Simulation summary

Compound	Symmetry	Theory	Remark	Electron drift velocity under an applied field of 100 kV/cm [10⁷ cm/s]
orthorhombic SiS2	Ibam	ensemble Monte Carlo (on r2SCAN's valleys corrected by HSE06)	with couplings borrowed from higher states	0.55